| formula | space group | case | theory | remark | result |
|---|---|---|---|---|---|
| the reactant complex of the gas-phase oxidative addition RhCl(CO) + HI → RhHClI(CO) | - | triplet | PBE0-D3(BJ)//ωB97X-D3(BJ) | not checked against measurements | ΔH(298 K) relative to separated reactants -50.1 kJ/mol |
| pseudomorphic Al overlayer on bare θ-TaN(0001)-Ta | - | - | rev-vdW-DF2 | the same calculation in r2SCAN+rVV10 missed its lab check on wetting | energy cost per film atom of growing monolayer 1 from strain-free bulk metal (negative when wetting is favoured) -0.96 eV; energy change per atom on transferring metal from its unstrained bulk to monolayer 2 -0.15 eV; energy change per atom on transferring metal from its unstrained bulk to monolayer 3 -0.03 eV; γ(1 ML/substrate) − γ(bare substrate), with μ_metal = E_bulk -2.07 J/m^2; adsorption energy per atom of the first monolayer, free-atom reference (positive = exothermic) 4.31 eV |
| pristine Ru(0001) | - | full inhibitor layer of methoxytrimethylsilane (bound by SiMe3(OMe) → SiC4H11O* + ½ H2), 1.57 nm² periodic slab, molecular surface concentration 2.5 nm⁻² | optB88-vdW//r2SCAN+rVV10 | r2SCAN+rVV10 missed its lab check on layers' densities and losses; a molecule has in effect broken | total reaction energy of the layer divided by its number of molecules -0.93 eV; reaction energy of putting back the most weakly held molecule -0.68 eV |
| quartz (SiO2) | No. 154 | carbon replacing silicon complexed with phosphorus replacing silicon (C_Si–P_Si), charge +1, atom: P with 4 O at 1.47 to 1.58 Å, part of the defect | PBEsol ΔSCF on r2SCAN geometries | such values missed their lab check, which had only other elements | P 2p XPS chemical shift vs. P on the Si site (q = +1) -1.71 eV |
| SiGe (F-43m) with Sb on 3.12% of the Si sites (7.3×10²⁰ cm⁻³) | - | ordered alloy, periodic array of neutral dopants, at the undoped r2SCAN lattice, no spin-orbit coupling | HSE06 on r2SCAN geometries | not checked against measurements | conduction band energy at the L point with respect to the CBM in the pristine host 0.427 eV; Δ(EL − Ec) of the L conduction valley on doping 0.012 eV |
| Se-doped GaN (P63mc, 2.78% of N sites substituted, 1.2×10²¹ cm⁻³) | - | periodic charge-neutral doping, pristine r2SCAN lattice constants | r2SCAN | not checked against measurements | SOC correction to EF − EC in a rigid-band model of the pristine host at equal electron density 0.000 eV |
| amorphous InGaZnO_x (In/Ga/Zn molar ratio 2/2/1) | - | O atom (bonded to 3 In at 2.08 to 2.09 Å), quenched structure 2, no defects | r2SCAN with semicore states | such values missed their lab check; a learned potential made the glass | ¹⁷O quadrupole coupling constant (C_Q) 5.61 MHz |
| gas-phase ion-pair formation e⁻ + MeN=CH2 → CH2NCH2⁺ + H⁻ + e⁻ | - | parent molecule: N-methylmethanimine | PBE0-D3(BJ)//ωB97X-D3(BJ) | not checked against measurements | thermochemical reaction threshold ΔE(0 K) 9.86 eV |
| acetic acid adsorbed on bare hexagonal La2O3(0001) | - | coverage 0.83 per nm², intact | r2SCAN+rVV10 | at best metastable, as a reacted form is lower in r2SCAN+rVV10 | Ead (negative values indicate attraction to the surface) -1.06 eV |
| polar orthorhombic (Pca21) Hf0.5Zr0.5O2 with Cr on 12.5% of the cation sites and compensating vacancies on 3.12% of the O sites | - | stress-free, one quasi-random Hf14Zr14Cr4O62 cell | r2SCAN+rVV10 | - | effective coordination number of chromium 5.4; mean Cr bond length 1.992 Å; effective coordination number of hafnium 6.5; mean Hf bond length 2.118 Å; effective coordination number of zirconium 6.5; mean Zr bond length 2.136 Å |
| ZrSiO4 | No. 141 | fluorine replacing oxygen (F_O) | HSE06 | this method missed its lab check | maximum stable charge state, q_max 1 e; lowest stable charge state q -1 e |
| amorphous InGaZnO_x (In/Ga/Zn molar ratio 1/1/4) | - | hydroxyl's O at interstitial H (charge -1; with two electrons trapped on metals) | LAK ΔSCF on r2SCAN geometries | a learned potential made the glass; without the cell's charged background, about 0.2 eV higher per unit of positive charge; most sites may ionize in a larger cell; some sites aren't minima in HSE06; some sites include a lasting rearrangement of the glass; most sites are probably less stable than at charge +1 | site-averaged O 1s CLS (16 sites, site BE minus mean O BE in the defect-free film) 1.09 eV; O 1s binding energy minus its mean over O atoms in the defect-free film, lowest of 16 sites 0.35 eV; highest O 1s core-level shift among 16 sites, relative to the mean O 1s binding energy of the defect-free film 2.43 eV |
| Sc + W system (two neutral atoms in free space) | - | lowest potential curve found, separated-atom asymptote set to zero | scalar-relativistic r2SCAN | not checked against measurements; lacks spin-orbit coupling, which matters here | interatomic potential at 1.6 Å 4.298 eV; interatomic potential at 1.8 Å -0.373 eV; interatomic potential at 2 Å -1.759 eV |
| an extra La atom in amorphous Si3N4 | - | charge +1, mean over cells | PBEsol on r2SCAN geometries | not checked against measurements; a learned potential made the glass; the guest binds to a flaw of the glass in some cells; a lower path may be missing; an electronic state is unsure | migration barrier over 10 Å from the lowest-energy site 6.52 eV |
| amorphous InGaZnO4 | - | O atom (bonded to 2 In and 1 Zn; 3.20 Å from the defect) at an O vacancy (charge +2; the missing O was bonded to 2 In, 1 Ga and 1 Zn; nearest metals Zn at 2.5 Å, In at 2.5 Å, Ga at 2.7 Å, In at 2.8 Å and Zn at 3.1 Å) | r2SCAN | not checked against measurements; a learned potential made the glass; without the cell's charged background, about 0.2 eV higher per unit of positive charge; with the core hole its sign may differ | initial-state O 1s core-level binding energy shift relative to the O average in the defect-free film -0.20 eV; initial-state oxygen 1s core-electron binding energy minus that of the same atom without the defect 0.08 eV |
| bare, unpassivated (0001) surface of the α polymorph of Al2O3 | - | O atom (in C2H3O2; bonded to C, and to Al of the surface) of reacted acetic acid (split into C2H3O2 (on Al) and H (on O)), at a coverage of 0.73/nm² | r2SCAN ΔSCF on r2SCAN+rVV10 geometries | not checked against measurements; other products may be lower | O 1s binding energy shift relative to O bonded to C in gas-phase AcOH -0.60 eV; initial-state component of the O 1s binding energy shift with respect to O bound to C in gaseous AcOH 0.55 eV; O 1s BE shift due to final-state effects, referenced to O bound to C in AcOH vapor -1.15 eV |
| gaseous PtO(CH3)2(cod) | - | cod: 1,5-cyclooctadiene | ωB97M-V//ωB97X-D3(BJ) | a species has a lower, rearranged form | ground-state multiplicity 1 |
| bare (110) face of NiAl | - | surface Al atom (bonded to 6 Ni and 4 Al, and to Cl of the adsorbate; 0.1 Å below the adsorbate-free surface's top heavy atom; one of 3 alike) beside reacted WCl6 (split into Cl4W (on Al and Ni) and 2 × Cl (on Al and Ni)), at a coverage of 1.08/nm² | r2SCAN+rVV10 | other products may be lower | minimum Al–Ni bond length 2.41 Å; max. Al-Ni bond distance 2.64 Å; min. Al-Al bond distance 2.79 Å; d_max(Al–Al) 2.96 Å; Al–Cl(ads) bond length 2.30 Å |
| wet-etch step in which aqueous OH⁻ cleaves the Ge-H bond of the Ge cluster model Ge(GeH3)(OH)2-H | - | associative pathway, 3 additional explicit waters, etchant concentration 1 mol/L | LC-ωPBE-D3(BJ)/SMD//B3LYP-D4 | this method missed its lab check; ωB97M-V's barriers for Ge and SiGe are far above those from measured etch rates | Gibbs free energy of activation ΔG‡ at 25 °C for the greatest climb from the reactants or any previously reached minimum 105.1 kJ/mol; log10 of the Eyring rate constant per bond (s⁻¹) at 25 °C and 1 M etchant -5.6 |
| pristine W(110) | - | reaction HfCl4 → HfCl3* + Cl* at a full inhibitor layer of (dimethylamino)dimethyl(octyl)silane (bound by SiMe2(nOct)(NMe2) → SiC11H26N* + CH3*; 1.3 per nm²), 1.48 nm² supercell | r2SCAN+rVV10 | not checked against measurements; from a constrained structure, not a true saddle; the top may be a constrained point on the way into the layer | apparent activation energy relative to the separated reactants 0.01 eV; TS energy on the inhibited surface relative to that on the uninhibited surface, each at its best site 3.03 eV |
| gaseous WCl(OH) | - | name: chloro(hydroxo)tungsten | ωB97M-V//ωB97X-D3(BJ) | - | W 6s component of the MO hosting the attached electron after geometry relaxation of the anion 64 %; W 5d component of the MO hosting the attached electron after geometry relaxation of the anion 30 %; proportion of the additional electron's orbital in the relaxed negative ion not described by the free atoms' occupied shells 5 %; root-mean-square orbital radius r_rms of the excess electron (relaxed anion) 2.1 Å |
| O interstitial in an amorphous In-Ga mixed oxide (In:Ga = 1:1 by moles of metal) | - | at a site where it rests at charge 0 as a peroxide ion, with O bonded to Ga at 1.93 Å, Ga at 1.94 Å, and O bonded to Ga at 1.98 Å, In at 2.15 Å, Fermi level at the conduction band minimum, against ½O2 | HISS | a learned potential made the glass; not checked against measurements, and a related check on crystals missed; a single hole may be bound too weakly; one site in one model; includes a lasting rearrangement of the glass | E_f (q = -1) -0.31 eV |
| unsupported (111) nanosheet comprising 5 cationic layers of orthorhombic Pca21-HfO2 | - | polar axis along c, under -1.5% biaxial strain, clean surfaces | r2SCAN+rVV10 | not checked against measurements | bulk energy difference ΔE (equally strained parent crystal minus unstrained monoclinic P21/c) 65.5 meV per cation; electron potential energy in vacuum outside the positive polar surface minus that outside the negative one -2.45 eV |
| initially clean Al(110) after adsorption of 8.9 N atoms per nm² | - | 0.90 nm² surface cell | r2SCAN+rVV10 | a rebuilt layer, which a real surface needn't reach; this method missed its lab check on level shifts | work function 3.40 eV; work-function difference, modified minus unmodified surface -0.78 eV |
| gaseous Ru(MeCp)2 | - | name: bis(methylcyclopentadienyl)ruthenium | r2SCAN-D4//ωB97X-D3(BJ) | an electronic state is unsure | first vertical ionization energy 7.03 eV |
| one S atom on free-standing monolayer h-BN with a divacancy | - | permeation TS | r2SCAN+rVV10 | bonds of the sheet break open; the top is no saddle, but the path's highest minimum | out-of-plane distance from the sheet's midplane 0.31 Å; atoms-in-molecules (Bader) charge of the sulfur atom -0.51 e; magnetic moment in the PAW sphere of S 0.00 μB; shortest distance between the guest S and the B atoms of the sheet 1.88 Å; shortest distance between the guest S and the N atoms of the sheet 1.96 Å; displacement of the most displaced sheet atom 0.45 Å |
| bare (110) face of RuAl | - | Cl atom (bonded to 2 Ru and Al of the surface; one of 3 alike) of reacted GeCl4 (split into ClGe (on Ru) and 3 × Cl (on Al and Ru)), at a coverage of 1.00/nm² | RPBE ΔSCF on r2SCAN+rVV10 geometries | not checked against measurements; other products may be lower | Cl 2p3/2 binding energy plus the adsorbate-free surface's work function minus the 2p3/2 binding energy of Cl bonded to Ge in gaseous GeCl4 -2.88 eV |
| zb-AlN:In with In on 25% of cation sites | - | no applied stress, one SQS realization with cell contents Al36In12N48 | PBEsol | not checked against measurements | unit-cell dimension a 4.523 Å |
| unpassivated silicon (100) in the p(2×2) tilted-dimer structure | - | Si atom (bonded to 2 H, and to 2 Si of the surface) of intact adsorbed SiH2, at a coverage of 0.85/nm² | PBEsol ΔSCF on r2SCAN+rVV10 geometries | not checked against measurements | silicon 2p3/2 core-electron binding energy shift (ΔCEBE) from Si bonded to 2 H in gaseous SiH2 -3.64 eV |
| bond scission of adsorbed CH3CH(CH3)NC(CH3)NC(CH3)CH3 that gives CH3CH(CH3)NC(CH3)NC(CH2)CH3* and H* on copper (111) | - | - | optB88-vdW//rev-vdW-DF2 | the same calculation in rev-vdW-DF2 missed its lab check | transition-state energy relative to the adsorbed reactant 0.63 eV; apparent activation energy relative to the gas-phase reactant -0.48 eV |
| Ge-doped anatase TiO2 (5 Ge replacing Ti per 8 f.u.) | - | stress-free P2 structure, one SQS configuration, indexed on the ideal anatase cell with a ≤ b | LDA | not checked against measurements | length of lattice vector a 3.699 Å; length of lattice vector b 3.699 Å; lattice constant c 9.291 Å; unit-cell volume per formula unit (V/Z) 31.78 Å3; largest deviation of α, β or γ from 90° 0.2 ° |
| gaseous SiFI2 | - | name: fluorodiiodosilyl radical | ωB97M-V without VV10//ωB97X-D3(BJ) | not checked against measurements | orientationally averaged static electronic polarizability 15.0 Å3 |